crystal, case, theory, remark, contrib. of named motion to band [%]
hydroxylated (101) face of α-cristobalite SiO2 with 4.9 OH nm⁻² present as single silanols, "band of the rock of CH3 bonded to C (mixed with the skeletal bend at CH bonded to two C and O; the 5th highest in wavenumber of 5 such; 2 modes per cell) at the reacting site after the step O-H* + Hf(OiPr)4 → O-Hf(OiPr)3* + iPrOH, in-plane cell area of 1.6 nm²", r2SCAN+rVV10, "the product may have lower forms; less sure, as it couples to atoms that were held", 40